{"compound": "the Wulff shape of α-PbO2-type (Pbcn) TiO2", "system": "with water at a chemical potential of -1.0 eV from a free molecule's energy at 0 K, built from the faces (001), (100), (110)", "method": "r2SCAN+rVV10", "remark": "not checked against measurements", "(110) surface area fraction [%]": 72, "(001) surface area fraction [%]": 28, "(100) surface area fraction [%]": 0.0}